Simulation summary

| compound | symmetry | case | functional | remark | E_f [eV] |
|---|---|---|---|---|---|
| In₇AlN₈ | P3m1 | neutral V_N center (site 1 of 8), 48-atom supercell, referenced to the pure elements | r²SCAN | - | 1.88 |
| Hf₄ZrS₁₀ | P-3m1 | neutral V_S center (site 2 of 5), 60-atom supercell, referenced to the pure elements | r²SCAN | doubtful: it includes the strain energy of another functional's geometry | 4.41 |
| Hf4AlC3 | P63/mmc | neutral Hf interstitial, 48-atom cell, from the pure elements | r²SCAN | - | 1.19 |
| Zr3W3N4 | C2 | neutral N vacancy (site 1 of 2), 30-atom cell, from the pure elements | r²SCAN+SOC | doubtful: it includes the strain energy of another functional's geometry | 2.29 |
| Cd2SeTe | P-4m2 | neutral Te interstitial, 32-atom cell, from the pure elements | GGA-PBEsol | - | 1.51 |
| K5PdO2Br | P4/mmm | neutral K interstitial, 36-atom cell, from the pure elements | PET-OMat-S (machine-learned potential) | - | 0.91 |
| Sc₆PtTe₂ | P31m | neutral Nᵢ center, 27-atom supercell, referenced to the pure elements | GGA-PBEsol | - | -2.09 |
| SnGe₄Si | P1 | neutral V_Sn center (next to 4 Ge), 24-atom supercell, referenced to the pure elements | PET-OMat-S (machine-learned potential) | - | 2.16 |
| PtPd₂Cu₉ | P4/mmm | neutral V_Cu center (site 1 of 4), 48-atom supercell, referenced to the pure elements | HSE | doubtful: it includes the strain energy of another functional's geometry | 1.38 |
| Mg₂Cd₂S₃Se | Cm | neutral V_Mg center (next to 3 S and 1 Se), 32-atom supercell, referenced to the pure elements | PET-OMat-S (machine-learned potential) | - | 4.37 |
| La₃NPBi | P2₁/m | neutral V_P center, 24-atom supercell, referenced to the pure elements | r²SCAN | - | 4.07 |
| YHf₂Zn₆ | P6/mmm | neutral Y_Zn center, 27-atom supercell, referenced to the pure elements | MACE-MPA-0 (machine-learned potential) | - | 2.17 |
| Ca₄PdAu₂Ag | R-3m | neutral V_Pd center, 32-atom supercell, referenced to the pure elements | PET-MAD-S 1.6 (machine-learned potential) | - | 1.33 |
| Be₂Hg₅Te₇ | Cm | neutral V_Hg center (site 4 of 5), 42-atom supercell, referenced to the pure elements | SevenNet-0 (machine-learned potential) | - | 0.45 |
| Na₂InBiI₆ | R3 | neutral V_Na center (site 2 of 2), 40-atom supercell, referenced to the pure elements | HSE | doubtful: it includes the strain energy of another functional's geometry | 2.99 |
| SrCaBi6 | P4/mmm | neutral Ca vacancy, 32-atom cell, from the pure elements | MACE-MPA-0 (machine-learned potential) | - | 1.93 |
| Ca3Cu4Si2 | C2/m | neutral Si-on-Cu antisite (next to 2 Cu and 1 Si), 27-atom cell, from the pure elements | vdW-DF3-opt2 | doubtful: it includes the strain energy of another functional's geometry | -0.80 |
| Zr₂RhNiCu₂In₂ | P-4m2 | neutral Ni_Cu center (site 1 of 2), 32-atom supercell, referenced to the pure elements | GGA-PBEsol | - | -0.36 |
| Pt₅S₄Se₆ | P3m1 | neutral Liᵢ center, 60-atom supercell, referenced to the pure elements | optB88-vdW | doubtful: it includes the strain energy of another functional's geometry | -0.97 |
| Zr₂Br₃Cl₃ | P-62m | neutral V_Zr center, 24-atom supercell, referenced to the pure elements | r²SCAN+D3(BJ)+SOC | - | 1.66 |
| Mg₅Pt₆Ni | Immm | neutral Ni_Mg center (site 1 of 3), 36-atom supercell, referenced to the pure elements | r²SCAN | doubtful: the cells may be in different spin or electronic states, so their differences needn't come from the stated change | 1.42 |
| Ti₁₀CuSb₅ | C2 | neutral V_Sb center (next to 10 Ti), 32-atom supercell, referenced to the pure elements | r²SCAN+SOC | doubtful: it includes the strain energy of another functional's geometry | 4.11 |
| NbVGe2Sb2 | P4mm | neutral Sb-on-V antisite, 24-atom cell, from the pure elements | MACE-MPA-0 (machine-learned potential) | - | 3.05 |
| In6GaAlN8 | Pm | neutral N vacancy (site 7 of 8), 32-atom cell, from the pure elements | HSE | doubtful: it includes the strain energy of another functional's geometry | 3.09 |